[r²SCAN+rVV10] orthorhombic In3AuTe5 in No. 21: lattice contribution to the thermal conductivity along a at 300 K (Boltzmann transport, r2SCAN functional) = 0.34 W/m·K, lattice thermal conductivity along the b axis at 300 K (BTE, r2SCAN) = 0.41 W/m·K, lattice thermal conductivity along [001] at 300 K obtained by solving the BTE with r2SCAN force constants = 0.43 W/m·K, mean free path above which phonons carry half of the heat at 300 K (Boltzmann transport, r²SCAN) = 7.3 nm, isotropic average of the lattice thermal conductivity tensor at 300 K without isotopic disorder (phonon Boltzmann equation, r2SCAN meta-GGA) = 0.39 W/m·K, τ_4ph⁻¹/τ_tot⁻¹ for heat-carrying modes (r2SCAN-BTE, T = 300 K) = 28.0 %
[r²SCAN+rVV10] wurtzite-derived Mg2SbN3: theoretical density = 4.38 g cm⁻³, E_hull (compound itself excluded from the hull) = 28 meV per atom, cohesive energy of the solid = 4.05 eV atom⁻¹
[DFT (r2SCAN)] cubic BeRu2Ti in No. 225: net magnetization = 0.00 Bohr magnetons per atom
[DFT (r2SCAN)] orthorhombic Ni3La4O10 in No. 64, (001) slab: electron work function = 5.01 eV
[Boltzmann equation in PET-MAD, on a structure that the potential relaxed and DFT didn't] orthorhombic BaAg2SiTe4 in No. 23, temperature: 300: average fractional linewidth Γ/ω at T = 300 K from the phonon BTE with an ML potential = 18.11 %
[DFT (r2SCAN)] cubic Pt4Bi4O13 in No. 216: mean atomic volume = 13.1 Å^3/atom
[r²SCAN+rVV10] monoclinic SnAs in No. 12: E_f = -0.08 eV atom⁻¹
[r²SCAN+rVV10] monoclinic AlH2SICl2 in No. 4: theoretical density = 2.60 g cm⁻³, E_hull (compound itself excluded from the hull) = -10 meV per atom, cohesive energy of the solid = 3.16 eV atom⁻¹